With r2SCAN, we obtain for Pt₂CuB₂ (space group P3̄m1) a formation energy of -0.1 eV atom⁻¹. With r²SCAN+rVV10, we obtain for HfW₂O₂Se₄ (space group P3̄m1) a formation energy of -1.6 eV atom⁻¹. Calculations on Th₄TiN₅ (space group Pmmn) with r2SCAN yield a formation energy of -1.7 eV atom⁻¹. Calculations on Ca₃Ga₃Ge₂NbO₁₄ (space group P321) with HSE06 yield a formation energy of -2.4 eV atom⁻¹. With r2SCAN, we obtain for CsTi2W8Si20N40 (space group Pm) a formation energy of -1.1 eV atom⁻¹. Calculations on Zr2N2Po (space group I4/mmm) with r2SCAN yield a formation energy of -1.5 eV atom⁻¹. Calculations on MgMo₂O₅ (space group Cmcm) with r²SCAN+U yield a formation energy of -2.2 eV atom⁻¹. With r2SCAN, we obtain for Co₃Ru (space group P6̄m2) a formation energy of 0.1 eV atom⁻¹. Calculations on BaLaScO₄ (space group Pnma) with HSE06 yield a formation energy of -3.4 eV atom⁻¹. With r2SCAN, we obtain for RbBa₄O₄ (space group I4/m) a formation energy of -2.3 eV atom⁻¹. Calculations on Bi₃AsTe₃ (space group Pm) with r²SCAN+rVV10 yield a formation energy of -0.1 eV atom⁻¹. With r2SCAN, we obtain for Ti₄N₅ (space group P1̄) a formation energy of -1.7 eV atom⁻¹.